Calculated properties

Compound, Case, Method, Remark, Result
GeS2 glass, one H2O molecule, rev-vdW-DF2 on r²SCAN+rVV10 geometries, "not checked against measurements; a learned potential made the glass; in some cells a lower path may be missing, or what the saddle joins is unconfirmed, or the barrier is only a lower bound for its path, or one of the path's saddles is unconfirmed, so the barrier may be too low, or the top is approximate, as no saddle converged", "barrier to permeation (highest point of the easiest path through the glass, relative to the free gas, median over 5 cells) -0.01 eV; barrier to diffusion (highest point of the easiest path through the glass, relative to the lowest site, median over 5 cells) 0.50 eV"
MgAl2O4 glass, "one H2 molecule, at one cell's bottleneck, in a ring of 2 Al, 2 Mg and 4 O atoms, centred 1.86 Å from the nearest atom of the undisturbed glass, closest contact H to O 1.84 Å", r²SCAN+rVV10, not checked against measurements; a learned potential made the glass, "barrier to permeation (highest point of the easiest path through the glass, relative to the free gas) 1.51 eV; barrier to diffusion (highest point of the easiest path through the glass, relative to the lowest site) 1.60 eV; zero-point correction to the barrier to permeation 0.20 eV"
GeSe2 glass, "one Xe atom, at one cell's bottleneck, centred 2.04 Å from the nearest atom of the undisturbed glass, closest contact Xe to Se 3.29 Å", r²SCAN+rVV10, "not checked against measurements; a learned potential made the glass; the top is approximate, as no saddle converged", "barrier to permeation (highest point of the easiest path through the glass, relative to the free gas) 1.24 eV; barrier to diffusion (highest point of the easiest path through the glass, relative to the lowest site) 1.33 eV; zero-point correction to the barrier to permeation 0.01 eV"
carbon-doped oxide (SiCOH) with one CH3 per Si (amorphous Si22C22O33H66 model), "one NO molecule, at one cell's bottleneck, centred 1.57 Å from the nearest atom of the undisturbed glass, closest contact N to H 2.27 Å", rev-vdW-DF2 on r²SCAN+rVV10 geometries, "not checked against measurements; the glass is a bond-switching model; the search can miss sites where the gas takes an electron or reacts; what the saddle joins is unconfirmed; the top is approximate, as no saddle converged", "barrier to permeation (highest point of the easiest path through the glass, relative to the free gas) 0.41 eV; barrier to diffusion (highest point of the easiest path through the glass, relative to the lowest site) 0.63 eV"
TiSi2O6 glass, one CO molecule, rev-vdW-DF2 on r²SCAN+rVV10 geometries, not checked against measurements; a learned potential made the glass, "barrier to permeation (highest point of the easiest path through the glass, relative to the free gas, median over 5 cells) 1.08 eV"
LaAlO3 glass, "one Kr atom, at one cell's bottleneck, centred 1.93 Å from the nearest atom of the undisturbed glass, closest contact Kr to O 2.66 Å", r²SCAN on r²SCAN+rVV10 geometries, not checked against measurements; a learned potential made the glass; bonds of the glass change, "barrier to permeation (highest point of the easiest path through the glass, relative to the free gas) 3.55 eV; barrier to diffusion (highest point of the easiest path through the glass, relative to the lowest site) 1.94 eV"
Sc2O3 glass, "one He atom, at one cell's bottleneck, in a ring of 4 Sc and 4 O atoms, centred 1.51 Å from the nearest atom of the undisturbed glass, closest contact He to Sc 2.15 Å", r²SCAN+rVV10, not checked against measurements; a learned potential made the glass; bonds of the glass change; a lower path may be missing, "barrier to permeation (highest point of the easiest path through the glass, relative to the free gas) 1.85 eV; barrier to diffusion (highest point of the easiest path through the glass, relative to the lowest site) 1.60 eV; zero-point correction to the barrier to permeation 0.07 eV"
TiO2 glass, "one triplet O2 molecule, at one cell's bottleneck, in a ring of 4 Ti and 4 O atoms, centred 1.95 Å from the nearest atom of the undisturbed glass, closest contact O to Ti 2.26 Å", r²SCAN+rVV10, "not checked against measurements; a learned potential made the glass; bonds of the glass change; the search can miss sites where the gas takes an electron or reacts; the gas is partly an ion, which semilocal DFT favours; a lower path may be missing", "barrier to permeation (highest point of the easiest path through the glass, relative to the free gas) 3.16 eV; barrier to diffusion (highest point of the easiest path through the glass, relative to the lowest site) 2.35 eV; zero-point correction to the barrier to permeation 0.05 eV"
amorphous ZnSnO3, "one Ne atom, at one cell's bottleneck, centred 1.04 Å from the nearest atom of the undisturbed glass, closest contact Ne to Zn 2.11 Å", r²SCAN+rVV10, not checked against measurements; a learned potential made the glass; bonds of the glass change; the gas only turns or shifts at the saddle, "barrier to permeation (highest point of the easiest path through the glass, relative to the free gas) 1.98 eV; barrier to diffusion (highest point of the easiest path through the glass, relative to the lowest site) 1.52 eV; zero-point correction to the barrier to permeation 0.03 eV"
Zr2Al2O7 glass, one Ar atom, r²SCAN on r²SCAN+rVV10 geometries, "not checked against measurements; a learned potential made the glass; in some cells a lower path may be missing, or one of the path's saddles is unconfirmed, so the barrier may be too low", "barrier to permeation (highest point of the easiest path through the glass, relative to the free gas, median over 5 cells) 5.85 eV; barrier to diffusion (highest point of the easiest path through the glass, relative to the lowest site, median over 5 cells) 4.16 eV"
GeO2 glass, one N2 molecule, r²SCAN+rVV10, "not checked against measurements; a learned potential made the glass; in some cells the top is approximate, as no saddle converged", "barrier to permeation (highest point of the easiest path through the glass, relative to the free gas, median over 5 cells) 0.65 eV; barrier to permeation with zero-point energy (highest point of the easiest path through the glass, relative to the free gas, median over 5 cells) 0.70 eV; barrier to diffusion (highest point of the easiest path through the glass, relative to the lowest site, median over 5 cells) 0.94 eV; barrier to diffusion with zero-point energy (highest point of the easiest path through the glass, relative to the lowest site, median over 5 cells) 0.97 eV"